## LaAcMo2N6 [Pm]
r2SCAN+D4 results
formation energy: -1.2 eV per atom

## LiCaPtSb [F-43m]
DFT (PBE) results
formation energy: -0.8 eV per atom

## AsSeI [R-3m]
optB86b-vdW results
formation energy: -0.2 eV per atom

## AlSi2O5(OH) [P-1]
r2SCAN+D4 results
formation energy: -2.8 eV per atom
experiment: formation enthalpy -5643.3 kJ/mol for Al2Si4O10(OH)2, or -2.9244 eV/atom (pyrophyllite, 298.15 K)

## marcasite-type osmium ditelluride
r2SCAN meta-GGA results
formation energy: -0.1 eV per atom

## TbCuAs2 [P4/nmm]
r2SCAN meta-GGA results
formation energy: -1.0 eV per atom

## NaBi(BO3)2 [R-3]
r2SCAN meta-GGA results
formation energy: -1.9 eV per atom

## Cs2IrH5 [Fmm2]
r2SCAN meta-GGA results
formation energy: -0.3 eV per atom

## KVBr3 [Pnma]
r2SCAN+rVV10 results
formation energy: -1.6 eV per atom

## Fe2B3O6(OH)2 [Cm]
r2SCAN+U results
formation energy: -2.0 eV per atom

## Rb7Mn2F11 [I4/mmm]
r2SCAN meta-GGA results
formation energy: -2.9 eV per atom

## La2Ti2Ge2O11 [C2/m]
r2SCAN meta-GGA results
formation energy: -2.9 eV per atom

## monoclinic sodium carbonate
r2SCAN meta-GGA results
formation energy: -1.9 eV per atom
experiment: formation enthalpy -1130.7 kJ/mol, or -1.9531 eV/atom (298.15 K)

## Dion–Jacobson layered perovskite rubidium calcium niobate
HSE06 hybrid DFT results
formation energy: -2.9 eV per atom

## Cs3AlO3 [C2/m]
r2SCAN meta-GGA results
formation energy: -2.1 eV per atom

## CuMgO2 [Cmme]
r2SCAN meta-GGA results
formation energy: -1.8 eV per atom

## Ra2HfO4 [I4/mmm]
r2SCAN meta-GGA results
formation energy: -3.3 eV per atom

## Ta4VAs4P [P63/mmc]
r2SCAN meta-GGA results
formation energy: -0.7 eV per atom

## CuS [F-43m]
r2SCAN+rVV10 results
formation energy: -0.3 eV per atom
experiment: CuS (covellite, P63/mmc): formation enthalpy -53.1 kJ/mol (298.15 K)

## CoMoCl5 [P4/n]
r2SCAN+rVV10 results
formation energy: -1.1 eV per atom

## K2AgTeI [R-3m]
r2SCAN+rVV10 results
formation energy: -1.1 eV per atom

## Ni2Co2O5 [Cm]
r2SCAN+U results
formation energy: -1.1 eV per atom

## potassium tetraperoxoniobate [I-42m]
r2SCAN+rVV10 results
formation energy: -1.6 eV per atom

## AlSi7 [I-42m]
DFT (PBE) results
formation energy: 0.1 eV per atom

## LiTcO(PO4) [Cmme]
r2SCAN meta-GGA results
formation energy: -2.1 eV per atom

## BiCd2I7 [C2]
r2SCAN+rVV10 results
formation energy: -0.6 eV per atom

## SrBe3O4 [P-62c]
DFT (PBEsol) results
formation energy: -2.8 eV per atom

## As2S [C2/c]
r2SCAN meta-GGA results
formation energy: 0.0 eV per atom

## Rb4Sn3Br12 [R-3]
r2SCAN+rVV10 results
formation energy: -1.3 eV per atom

## Li2AgP [P6_3/mmc]
HSE06 hybrid DFT results
formation energy: -0.5 eV per atom

## K2CrMnP2 [Pccm]
r2SCAN meta-GGA results
formation energy: -0.6 eV per atom

## RbPdAuCl4 [P-1]
r2SCAN meta-GGA results
formation energy: -1.0 eV per atom